- orthorhombic WReB2 [Amm2, orthorhombic]: DFT-r2SCAN formation energy from the elements -0.22 eV/atom
- orthorhombic BaMnF4 [Cmc21, orthorhombic]: DFT-r2SCAN ρ 4.69 g cm⁻³, ΔE vs. competing phases -8 meV atom⁻¹, atomisation energy per atom 5.01 eV/atom; vs observed: density 4.634 g/cm³ (X-ray density)
- FeRhF6 [R-3]: DFT-r2SCAN ΔE vs. competing phases 19 meV atom⁻¹
- BaPb2Cl6 [P-62m]: r²SCAN+rVV10 ρ 5.32 g cm⁻³, ΔE vs. competing phases 33 meV atom⁻¹, atomisation energy per atom 3.76 eV/atom
- rock salt AgI: diffusion Monte Carlo on cohesion (with LDA's fixed nodes) DMC atomization energy per atom 2.35 eV/atom; vs observed: AgI (phase not stated): cohesive energy 108.3 kcal/mol (experimental atomization energy per formula unit)
- hexagonal AcF3 [P63/mmc, hexagonal]: DFT-HSE06 computed bandgap 9.10 eV
- trigonal ordered Hf0.5Ti0.5Se2 [P-3m1, trigonal]: r²SCAN+rVV10 computed bandgap 0.09 eV
- tetragonal TiTa4C5 [I4/mmm, tetragonal]: DFT-r2SCAN computed bandgap 0.00 eV
- orthorhombic K2Ag2SiS4 [Ibam, orthorhombic]: r²SCAN+rVV10 atomic volume 25.1 Å³ per atom
- L21 LuCu2In: DFT-r2SCAN formation energy from the elements -0.34 eV/atom
- CrNbS2Cl4 [Fdd2]: DFT-PBE ρ 2.96 g cm⁻³, ΔE vs. competing phases 112 meV atom⁻¹, atomisation energy per atom 3.89 eV/atom
- hexagonal La5NiPb3 [P63/mcm, hexagonal]: DFT-PBE atomic volume 32.3 Å³ per atom
- monoclinic KMgInAs2 [P2/m, monoclinic]: HSEsol computed direct gap Eg^dir 1.18 eV, ρ 4.07 g cm⁻³, ΔE vs. competing phases -26 meV atom⁻¹
- tetragonal YBi2O4I [P4/mmm, tetragonal]: r²SCAN+rVV10 ρ 7.97 g cm⁻³, ΔE vs. competing phases -68 meV atom⁻¹, atomisation energy per atom 4.94 eV/atom
- CsRbO [Pmmn]: r²SCAN+rVV10 computed direct gap Eg^dir 1.68 eV
- hexagonal CrFeAs [P-62m, hexagonal]: DFT-r2SCAN formation energy from the elements -0.14 eV/atom